α-cristobalite silica | MACE-MPA-0 (machine-learned potential) | relative total energy (P3221 phase taken as zero) -8.87 meV/atom